formula; symmetry; system; functional; remark; mean electron mass [electron masses]; measured
NaThCuS3; Cmcm; -; DFT (PBEsol); -; 1.08; -
O6Pb2TiZr; No. 160; -0.8% biaxial strain parallel to (0001); DFT (LDA); -; 1.13; -
Al2AsSb; No. 115; -3% axial strain along [100] at fixed cross-section; DFT (r2SCAN); -; 0.21; -
InAl3N4; Cm; -; DFT (PBEsol); -; 0.24; -
GeSi3; No. 156; at p = 0.5 GPa; revPBE; -; 0.29; -
ilmenite-type LiNbO3; -; -1.2% biaxial strain parallel to (10-10); DFT (PBEsol); doubtful; 2.47; -
2H-CSi; -; biaxially strained by +1.6% in the (10-10) plane, cell otherwise fixed; DFT (PBEsol); -; 0.36; unstrained CSi (phase not stated): electron mass 0.6 m_e
Ge3N8Si2Zr; No. 5; -3% biaxial strain parallel to (001); DFT (PBEsol); -; 0.39; -
SSeW; No. 156; +0.8% biaxial strain parallel to (0001); PBE+D3(BJ); doubtful; 0.56; -
Ag4FCl3; P4/mmm; +1% biaxial strain in the (110) plane; DFT (PBEsol); -; 0.28; -
Sr2HfTiO6; Pmm2; +2.4% biaxial strain in the (001) plane; DFT (PBEsol); -; 1.16; -
MoS4W; No. 160; +2.25% biaxial strain parallel to (0001); DFT (r2SCAN); -; 0.60; -
P2Se5; No. 43; -2.4% biaxial strain parallel to (100); PBE+rVV10L; -; 0.57; -
BaK2S2; No. 164; uniaxial strain ε = +0.5% along [11-20]; WC; -; 0.32; -
BaHfSi3O9; P-6c2; +1.6% biaxial strain in the (0001) plane, other dimensions held; mBJ; doubtful; 2.45; -
MoO12W3; No. 107; -; DFT (PBE); doubtful: the gap is so narrow that the bands may be inverted; 0.22; -